Computed values

| formula | symmetry | case | functional | remark | result |
|---|---|---|---|---|---|
| an adatom of Pt on free-standing monolayer h-BN | - | - | rev-vdW-DF2 | not checked against measurements | formation energy of the neutral defect relative to bulk fcc Pt 4.09 eV |
| Be-substituted polar orthorhombic HfO2 with Be on 3.12% of cation sites and 1.56% of the O sites vacant to compensate it | - | (001) film, -2% biaxial strain, Hf31BeO63 SQS cell, single domain, axis 1 = long axis, axis 3 ∥ P (fluorite reference) | PBEsol | not checked against measurements | elastic constant C11 423 GPa; elastic constant C22 382 GPa; elastic constant C33 396 GPa; elastic constant C23 138 GPa; elastic constant C13 139 GPa; elastic constant C12 190 GPa |
| amorphous In-Ga oxide (In:Ga = 2:1) | - | O atom (bonded to 2 In and 1 Ga; to 1 In and 2 Ga without the defect; 3.68 Å from the defect) at an O vacancy (charge +2; the missing O was bonded to 1 In and 2 Ga; nearest metals Ga at 2.3 Å, Ga at 2.4 Å, In at 2.4 Å, Ga at 3.1 Å and Ga at 3.1 Å) | HSE06 on r2SCAN geometries | such values missed their lab check; a learned potential made the glass; the structure isn't a minimum in HSE06; includes a lasting rearrangement of the glass | ¹⁷O quadrupolar coupling constant C_Q 6.17 MHz |
| amorphous Al2O3 with 7.2 F atoms/nm² | - | surface Al atom (bonded to 2 F and 3 O, and to Cl of the adsorbate; 3.3 Å below the adsorbate-free surface's top heavy atom) beside intact adsorbed TiCl4, coverage = 0.90/nm2 | HSE06 ΔSCF on r2SCAN+rVV10 geometries | its lab check passed, but had no case like this; one small patch, and a learned potential made the glass; the surface is metastable, as it has a lower form; partly dissociated, with a bond stretched by over 18%; its calibration, in a metal, may not carry over; a bond of the surface opens | Al 2p3/2 BE (vs. E_vac of the adsorbate-free surface, one-point calibration to experiment) 81.67 eV |
| the gas-phase dissociative ionization e⁻ + Si(iPr)3 → Si(iPr)2⁺ + iPr + 2 e⁻ | - | - | PBE0-D3(BJ)//ωB97X-D3(BJ) | not checked against measurements | thermochemical onset at 0 K 9.49 eV |
| gas-phase formation of Sn(SiHCl2)Cl3 and HCl from SnCl4 and SiH2Cl2 by silylation | - | - | CCSD(T)//ωB97X-D3(BJ) | not checked against measurements | enthalpy of reaction at 298 K 49.0 kJ/mol |
| the reaction SiH2I2* → SiH2I* + I* on Si-terminated tetragonal WSi2(112) | - | - | RPBE//rev-vdW-DF2 | not checked against measurements | ΔrE for separately adsorbed species -1.44 eV |
| N on O's site in amorphous InGaZnO4 of low density (5.53 g/cm³) | - | at an O site originally bonded to Zn at 1.96 Å, In at 2.05 Å, In at 2.07 Å | r2SCAN | a learned potential made the glass; not checked against measurements, and a related check on crystals missed; one site in one model; includes a lasting rearrangement of the glass | charge-state transition level (+1/−1) referenced to the VBM 0.38 eV |
| α-cristobalite SiO2(101) with 4.9 single silanols per nm² | - | reaction O-H* + HfCp2Me2 → O-Hf(C5H5)2Me* + CH4 (first ligand exchange), 1.63 nm² cell | transition-state theory on HSE06-D3(BJ)//r2SCAN+rVV10 | r2SCAN+rVV10 missed its lab check on barriers | log10(k/s⁻¹) from the adsorbed state at 100 °C 7.3; log10(k/s⁻¹) from the adsorbed state at 200 °C 8.3; log10(k/s⁻¹) from the adsorbed state at 300 °C 8.9; log10(k/s⁻¹) from the adsorbed state at 400 °C 9.3 |
| Mo | Im-3m | free-standing 1.18 nm thick (111) film, 13 atomic layers | RPBE on rescaled r2SCAN geometries | not checked against measurements | energy per atom relative to the bulk crystal at 0 K 0.472 eV/atom; surface excess energy based on nominal area at 0 K 2.82 J/m^2 |
| near-interface Si dangling bond with three O back-bonds at SiO2/Si-strained Si0.75Ge0.25(110) | - | 4.3 Å into the amorphous SiO2 from interface 2, total charge 0, reaction: Si• + H2O → Si-OH + H | RPBE + transition-state theory with a kT/h prefactor | one path at one site in one model; an end point may not be fully relaxed; not checked against measurements | common logarithm of the zero-point-corrected back-reaction rate in s⁻¹ at 125 °C 3.7; common logarithm of the zero-point-corrected back-reaction rate in s⁻¹ at 400 °C 7.7 |
| Ge–Ge bond scission by OH⁻ in water for the germanium model cluster GeH(GeH3)2–GeH3 | - | 3 extra explicit H2O, [etchant] = 1 M, direct route, no adduct | ωB97M-V/C-PCM//B3LYP-D4 | this method missed its lab check; no saddle was found, so a constrained structure stands in for it; in ωB97M-V/SMD it lies below a neighboring minimum, so is no barrier from that side | relative Gibbs free energy of TS1 (Ge-O bond making, Ge-Ge bond breaking, 25 °C, separated reactants = 0) 85.7 kJ/mol |
| c-In2O3 | - | O interstitial neighboring an O interstitial (O_i–O_i), charge 0, atom: In with 7 O at 2.16 to 2.22 Å, 2.2 Å from the defect | r2SCAN ΔSCF | such values missed their lab check, which had only other elements | In 3d core-level shift relative to the same site in the perfect crystal -0.03 eV; In 3d core-level binding energy shift relative to the average over In sites in the perfect crystal -0.02 eV; In 3d BE shift due to initial-state effects, relative to the same lattice site in the pristine bulk -0.09 eV; screening contribution to the In 3d binding-energy shift with respect to the corresponding site in the pristine crystal 0.06 eV |
| unimolecular decomposition of the free TiClBr3 cation to Cl + TiBr3⁺ | - | - | ωB97M-V//ωB97X-D3(BJ) | not checked against measurements | D(0 K) 2.16 eV |
| gas-phase reaction Al(CH3CH(CH2)CH3)I2 → AlHI2 + CH3C(CH2)CH3 | - | - | transition-state theory on PBE0-D3(BJ) with Lindemann falloff | the same calculation in ωB97M-V missed its lab check on main-group rates; the saddle lies below the separated products | base-10 logarithm of the reaction rate constant in s⁻¹ at 300 °C in N2 at 100 Pa 2.7 |
| 3C-SiC (F-43m) with B on 6.25% of the C sites (3.0×10²¹ cm⁻³) | - | periodic array of neutral dopants, at the undoped r2SCAN lattice, no spin-orbit coupling | r2SCAN | not checked against measurements | Fermi level position below the valence band maximum of the undoped host at the same hole concentration with a jellium background 0.261 eV |
| gas-phase dissociative electron attachment e⁻ + ZrCp(NMe2) → ZrCp⁻ + NMe2 | - | - | ωB97M-V//ωB97X-D3(BJ) | not checked against measurements; spin-contaminated | thermochemical onset at 0 K 3.17 eV |
| OH-containing amorphous SiO2 (OH/Si molar ratio 1/6, cell composition Si36O75H6) | - | one CH4 molecule, saddle point at a single cell's diffusion bottleneck, in an Si7O7 ring, centered 2.1 Å from the closest atom of the guest-free glass, closest contact d(H–O) = 2.04 Å | r2SCAN+rVV10 | the glass is a bond-switching model; counted from a lower form of the glass; a lower path may be missing | total Bader charge of the molecule 0.01 e; length of the molecule's longest bond 1.088 Å; displacement of the most displaced atom of the amorphous host 1.38 Å; distortion energy of the glass matrix 0.83 eV |
| isolated slab with 10 metal-atom layers built from bulk P42/nmc HfO2 in the (112) orientation | - | indexing cell: 3.6 × 3.6 × 5.2 Å, adsorbates: none | r2SCAN+rVV10 | this method missed its lab check; the film left that phase as it relaxed, and what it became depends on the search | bulk-referenced out-of-plane strain between cation planes 1 and 2 (labeled from the surface, two-face average) -27.7 %; bulk-referenced out-of-plane strain between cation planes 2 and 3 (labeled from the surface, two-face average) 22.1 %; bulk-referenced out-of-plane strain between cation planes 3 and 4 (labeled from the surface, two-face average) -16.8 %; bulk-referenced out-of-plane strain between cation planes 4 and 5 (labeled from the surface, two-face average) 15.7 %; bulk-referenced out-of-plane strain between cation planes 5 and 6 (labeled from the surface, two-face average) -14.3 % |
| near-interface oxygen vacancy in a-HfO2/a-InGa3Zn2O8 | - | 2.5 Å into the amorphous InGa3Zn2O8 from interface 1, total charge 0, reaction: the O vacancy + H2 → 2 H on its cations | HISS + transition-state theory with a kT/h prefactor | one path at one site in one model; not checked against measurements | order of magnitude, log10(k/s⁻¹), of the forward rate with zero-point vibrational energy correction at 125 °C -4.2; order of magnitude, log10(k/s⁻¹), of the forward rate with zero-point vibrational energy correction at 400 °C 3.0; common logarithm of the zero-point-corrected back-reaction rate in s⁻¹ at 125 °C -6.0; common logarithm of the zero-point-corrected back-reaction rate in s⁻¹ at 400 °C 1.9 |
| LiTl | Pm-3m | r2SCAN structure | r2SCAN with spin–orbit coupling + Boltzmann transport with a constant mean free path | the same calculation in r2SCAN missed its lab check | Hall carrier density at 295 K from the absolute value of the average Hall coefficient 19.3 ×10²² cm⁻³; Hall mobility at 295 K normalized to a 1 nm mean free path 0.298 cm²/(V s) |
| Re2Al | I4/mmm, no. 139 | Al interstitial (Al_i) | PBEsol + dilute-defect thermodynamics | not checked against measurements; a host atom left its site as it relaxed | effective defect formation energy in the stoichiometric compound at low temperature 7.46 eV |
| gaseous Cu(acac)(OH2) | - | name: (acetylacetonato)(aqua)copper | ωB97X-D3(BJ) | - | ZPE 3.758 eV |
| an extra Al atom in amorphous SnO2 | - | charge +3, mean over cells | DD-PBE0 on r2SCAN geometries | not checked against measurements; a learned potential made the glass; a lower path may be missing | energy barrier to migrate 10 Å from the most stable site 3.00 eV |